First-principles data

Si(111):H (1 H per top Si) after H → I exchange at 7.8 sites/nm², recoil ejection of I from the surface, single recoil event of 3.238 eV, outermost I knocked outward at 0° to the surface normal, 1 I-Si bond to the substrate, 1.15 nm² supercell at 0 K by r2SCAN molecular dynamics → upward displacement of the I atom at 23.68 fs 0.50 Å, upward displacement of the I atom at 51.5 fs 1.01 Å, upward displacement of the I atom at 87.27 fs 1.53 Å, upward displacement of the I atom at 131 fs 2.04 Å, upward displacement of the I atom at 178.69 fs 2.51 Å